DFT results

PBEsol (partly with r2SCAN force constants) + T-matrix and Boltzmann transport gives Ga at the C position in 3C-carborundum (charge +1, 2 unpaired electrons, no free-carrier scattering, 1e20 defects/cm³) (remark: the same calculation in r2SCAN missed its lab check on dopants that give free carriers; leaves out scattering by the defect's spin or reorientation; may not be converged in the phonon mesh; rough, as its electronic state depends on the k-points; sensitive to a small gap between the defect's levels) a lattice thermal conductivity κ$_L$ at 300 K in the mass-only approximation for defect scattering of 226 W/m-K.

r2SCAN + T-matrix and Boltzmann transport gives Si at the Te position in ZnTe (zinc telluride) (charge -2, no free-carrier scattering, 1e20 defects/cm³) (remark: this method missed its lab check on dopants that give free carriers; the defect's scattering is probably a little low; the change in the bonds probably reaches beyond the atoms calculated) a lattice thermal conductivity κ$_L$ at 300 K for a boundary mean free path of 20 nm of 2.53 W/m-K, a lattice thermal conductivity κ$_L$ at 300 K for a boundary mean free path of 100 nm of 5.05 W/m-K and a lattice thermal conductivity κ$_L$ at 300 K for a boundary mean free path of 1000 nm of 9.88 W/m-K.

PBEsol (partly with r2SCAN force constants) + T-matrix and Boltzmann transport gives O on Sb's site in AlSb in F-43m (charge +1, O relaxed off the site, no free-carrier scattering, 1e20 defects/cm³) (remark: the same calculation in r2SCAN missed its lab check on dopants that give free carriers; the defect's scattering is probably a little low) a lattice thermal conductivity κ$_L$ at 300 K for a boundary mean free path of 20 nm of 2.74 W/m-K, a lattice thermal conductivity κ$_L$ at 300 K for a boundary mean free path of 100 nm of 4.24 W/m-K and a lattice thermal conductivity κ$_L$ at 300 K for a boundary mean free path of 1000 nm of 6.42 W/m-K.

r2SCAN + T-matrix and Boltzmann transport predicts that Li at the In position in bixbyite diindium trioxide (C2-symmetric In site, charge +1, 1 unpaired electron, no free-carrier scattering, 1e20 defects/cm³) (remark: this method missed its lab check on dopants that give free carriers; leaves out scattering by the defect's spin or reorientation; rough, as an atom is too loosely held to be harmonic) has a lattice thermal conductivity κ$_L$ at 300 K in the mass-only approximation for defect scattering of 12.8 W/m-K.

HSE06 (partly with r2SCAN force constants) + T-matrix and Boltzmann transport predicts that a Si interstitial defect in corundum-type gallium sesquioxide (charge +4, no free-carrier scattering, 1e20 defects/cm³) (remark: the same calculation in r2SCAN missed its lab check on dopants that give free carriers; the defect's scattering is probably a little low) has a κ$_L$ (⊥ c, 300 K) of 10.2 W/m-K and a phonon thermal conductivity parallel to the c-axis at T = 300 K of 11.6 W/m-K.

r2SCAN + T-matrix and Boltzmann transport gives Se at the O position in cassiterite (tin(IV) oxide) (neutral, Se relaxed off the site, 1e20 defects/cm³) (remark: this method missed its lab check) a κ$_L$ (⊥ c, 300 K) of 27.8 W/m-K and a phonon thermal conductivity parallel to the c-axis at T = 300 K of 40.6 W/m-K.

HSE06 (partly with r2SCAN force constants) + T-matrix and Boltzmann transport gives Cr on Hf's site in monoclinic HfO2 in P21/c (charge -1, 3 unpaired electrons, no free-carrier scattering, 1e20 defects/cm³, axes a < b < c) (remark: the same calculation in r2SCAN missed its lab check on dopants that give free carriers; the defect's scattering is probably a little low; leaves out scattering by the defect's spin or reorientation; the host's anharmonic force constants fit less well than usual) a κ$_{ph}$ (∥ a, 300 K) of 12.2 W/m-K, a κ$_{ph}$ (∥ b, T = 300 K) of 13.0 W/m-K and a κ$_{lat}$ normal to the ab plane at 300 K of 10.4 W/m-K.

HSE06 (partly with r2SCAN force constants) + T-matrix and Boltzmann transport gives La on Be's site in wurtzite BeO in P63mc (charge +1, no free-carrier scattering, 1e20 defects/cm³) (remark: the same calculation in r2SCAN missed its lab check on dopants that give free carriers; the defect's scattering is probably a little low) a κ$_L$ (⊥ c, 300 K) of 115 W/m-K and a phonon thermal conductivity parallel to the c-axis at T = 300 K of 125 W/m-K.

r2SCAN + T-matrix and Boltzmann transport predicts that Pt at the Ga position in rhombohedral ZnInGaO$_4$ (IGZO) in R3m, no. 160 (ordered model, neutral, 1 unpaired electron, 1e20 defects/cm³) (remark: this method missed its lab check; leaves out scattering by the defect's spin or reorientation; the real, disordered material conducts heat much less well) has a κ$_L$ (⊥ c, 300 K) of 17.2 W/m-K and a phonon thermal conductivity parallel to the c-axis at T = 300 K of 12.7 W/m-K.

PBEsol (partly with r2SCAN force constants) + T-matrix and Boltzmann transport gives gallium vacancies in GaSb (gallium(III) antimonide) (charge -3, no free-carrier scattering) (remark: the same calculation in r2SCAN missed its lab check on dopants that give free carriers; the defect's scattering is probably a little low; from a small supercell, whose images affect the defect strongly; the host's gap nearly or wholly closes in this functional; a lower structure may have been missed; this charge state may not be the stable one) a κ$_{ph}$ (T = 300 K, n$_{def}$ = 1 × 10¹⁷ cm⁻³) of 29.8 W/m-K, a lattice thermal conductivity at 300 K for a defect concentration of 1 × 10¹⁸ cm⁻³ of 28.8 W/m-K, a κ$_{ph}$ (T = 300 K, n$_{def}$ = 1 × 10¹⁹ cm⁻³) of 22.6 W/m-K, a κ$_{ph}$ (T = 300 K, N$_{def}$ = 1 × 10²⁰ cm⁻³) of 10.8 W/m-K and a lattice thermal conductivity κ$_L$ (300 K, 1e21 defects/cm³) of 3.66 W/m-K.

r2SCAN + T-matrix and Boltzmann transport predicts that La at the In position in InAs (indium monoarsenide) (neutral, 1e20 defects/cm³) (remark: this method missed its lab check; the host's gap nearly or wholly closes in this functional) has a lattice thermal conductivity κ$_L$ at 300 K in the mass-only approximation for defect scattering of 23.1 W/m-K and a phonon thermal conductivity at 300 K with defect-induced force-constant changes but no mass difference of 10.2 W/m-K.

PBEsol (partly with r2SCAN force constants) + T-matrix and Boltzmann transport gives La at the Ga position in GaN (gallium mononitride) (charge +1, 1 unpaired electron, no free-carrier scattering, 1e20 defects/cm³, averaged over directions) (remark: the same calculation in r2SCAN missed its lab check on dopants that give free carriers; the defect's scattering is probably a little low; leaves out scattering by the defect's spin or reorientation; rough, as its electronic state depends on the k-points; sensitive to a small gap between the defect's levels) a phonon thermal conductivity at 300 K with defect-induced force-constant changes but no mass difference of 78.5 W/m-K.

r2SCAN + T-matrix and Boltzmann transport gives Cd at the Si position in β-trisilicon tetranitride in P6$_3$/m, no. 176 (charge -2, no free-carrier scattering, averaged over directions) (remark: this method missed its lab check on dopants that give free carriers; the defect's scattering is probably a little low; this method makes the pure crystal's conductivity far too high) a κ$_{ph}$ (T = 300 K, n$_{def}$ = 1 × 10¹⁷ cm⁻³) of 203 W/m-K, a lattice thermal conductivity at 300 K for a defect concentration of 1 × 10¹⁸ cm⁻³ of 190 W/m-K, a κ$_{ph}$ (T = 300 K, n$_{def}$ = 1 × 10¹⁹ cm⁻³) of 135 W/m-K and a κ$_{ph}$ (T = 300 K, N$_{def}$ = 1 × 10²⁰ cm⁻³) of 53.6 W/m-K.

HSE06 (partly with r2SCAN force constants) + T-matrix and Boltzmann transport predicts that Cr on Al's site in wurtzite AlN in P63mc (neutral, 3 unpaired electrons, 1e20 defects/cm³, averaged over directions) (remark: the same calculation in r2SCAN missed its lab check; leaves out scattering by the defect's spin or reorientation; from a small supercell, whose images affect the defect strongly; the force constants are rough) has a lattice thermal conductivity κ$_L$ at 300 K for a boundary mean free path of 20 nm of 29.4 W/m-K, a lattice thermal conductivity κ$_L$ at 300 K for a boundary mean free path of 100 nm of 60.0 W/m-K and a lattice thermal conductivity κ$_L$ at 300 K for a boundary mean free path of 1000 nm of 93.1 W/m-K.

r2SCAN + T-matrix and Boltzmann transport gives Mo at the Zn position in ZnO (zinc monoxide) (charge +3, 1 unpaired electron, no free-carrier scattering, 1e20 defects/cm³, averaged over directions) (remark: this method missed its lab check on dopants that give free carriers; the defect's scattering is probably a little low; leaves out scattering by the defect's spin or reorientation) a phonon thermal conductivity at 300 K with defect-induced force-constant changes but no mass difference of 22.9 W/m-K.

r2SCAN + T-matrix and Boltzmann transport gives a Fe interstitial defect in cubic boron nitride (charge -1, 1 unpaired electron, no free-carrier scattering) (remark: this method missed its lab check on dopants that give free carriers; the defect's scattering is probably a little low; leaves out scattering by the defect's spin or reorientation; may not be converged in the phonon mesh; rough, as it's largely extrapolated to long waves) a lattice thermal conductivity κ$_L$ (300 K, 1e21 defects/cm³) of 66.1 W/m-K.